| Crystal | Case | Theory | Remark | Result |
|---|---|---|---|---|
| MFM capacitor at 0 V (ferroelectric: tetragonal P4mm KNbO3 (001), both electrodes: Fe (001)) | film of 17 cation planes, both ends KO, iron (bcc) electrodes strained to the film, abrupt, single domain, numbering from the interface with negative polarization bound charge | r2SCAN+rVV10 | not checked against measurements | layer-averaged cation Bader charge (cation layer 7) 0.83 e; layer-averaged cation Bader charge (cation layer 8) 2.87 e; layer-averaged cation Bader charge (cation layer 9) 0.83 e; layer-averaged cation Bader charge (cation layer 10) 2.87 e; layer-averaged cation Bader charge (cation layer 11) 0.83 e; layer-averaged cation Bader charge (cation layer 12) 2.87 e |
| shorted thin-film capacitor of wurtzite-structured Al0.67Sc0.33N(0001) with Ti-terminated TiN(111) as top and bottom electrodes | 8 cation planes thick, ordered alloy with zigzag chains of the rarer cation, rock-salt TiN strained to fit the film, abrupt single-domain model, with 1/3 H added for each outermost cation at its top interface, polarized toward the top interface, planes counted from the interface that the polarization points away from | r2SCAN+rVV10 | not checked against measurements; the electrode is strained by up to 5.6% | layer-averaged cation Bader charge (cation layer 7) 2.23 e; layer-averaged cation Bader charge (cation layer 8) 1.82 e |
| shorted thin-film capacitor of wurtzite-structured Al0.86Sc0.14N(0001) with N-terminated VN(111) as top and bottom electrodes | single-domain ordered alloy film of 8 cation planes, less abundant cation in zigzag chains, atomically sharp contacts to rock-salt VN strained to the film, first plane at the interface P points away from | r2SCAN+rVV10 | not checked against measurements; an electrode reconstructed | layer-averaged cation Bader charge (cation layer 7) 2.33 e; layer-averaged cation Bader charge (cation layer 8) 2.34 e |
| a shorted capacitor of polar (Pca21) Hf0.5Zr0.5O2 (111) between Ir(111) electrodes | 10 cation planes thick, ordered alloy, fcc Ir strained to fit the film, abrupt single-domain model, polarization counted from cubic fluorite, planes counted from the interface that the polarization points away from | r2SCAN+rVV10 | not checked against measurements | layer-averaged cation Bader charge (cation layer 7) 2.67 e; layer-averaged cation Bader charge (cation layer 8) 2.67 e; layer-averaged cation Bader charge (cation layer 9) 2.67 e; layer-averaged cation Bader charge (cation layer 10) 2.55 e |
| slab of hexagonal wurtzite AlN(0001) in contact on both sides with the (0001) surface of short-circuited ruthenium electrodes | 8 cation planes thick, hcp Ru strained to fit the film, abrupt single-domain model, with 1 N added for each outermost cation at its top interface, polarized away from the top interface, planes counted from the interface that the polarization points away from | r2SCAN+rVV10 | not checked against measurements | layer-averaged cation Bader charge (cation layer 7) 2.40 e; layer-averaged cation Bader charge (cation layer 8) 2.28 e |
| slab of hexagonal wurtzite Al0.75Y0.25N(0001) in contact on both sides with the (0001) surface of short-circuited zirconium electrodes | 8 cation planes, zigzag-ordered minority cations, hcp Zr matched to film, monodomain, layers counted from the P-tail interface | r2SCAN+rVV10 | not checked against measurements; an interface reacted | layer-averaged cation Bader charge (cation layer 7) 2.28 e; layer-averaged cation Bader charge (cation layer 8) 1.49 e |
| zero-bias MIM junction of FE Hf0.5Zr0.5O2(001) (Pca2_1) with Mo(110) on both sides | 8 cation planes thick, ordered alloy, bcc Mo strained to the oxide's in-plane lattice, abrupt single-domain model, P relative to fluorite (cubic), polarization up, one extra O atom between cation planes 4 and 5 from the bottom, 79 Å² per O, neutral, plane index counted from the interface the polarization points away from | r2SCAN+rVV10 | not checked against measurements | layer-averaged cation Bader charge (cation layer 7) 2.66 e; layer-averaged cation Bader charge (cation layer 8) 2.27 e |
| shorted thin-film capacitor of wurtzite-structured Al0.86B0.14N(0001) with Ti-terminated TiN(111) as top and bottom electrodes | 8 cation planes, ordered alloy with zigzag chains of the minority cation, rock-salt TiN strained to the film, single domain, planes counted from the interface the polarization points away from | r2SCAN+rVV10 | not checked against measurements; an interface reacted | layer-averaged cation Bader charge (cation layer 7) 2.36 e; layer-averaged cation Bader charge (cation layer 8) 1.49 e |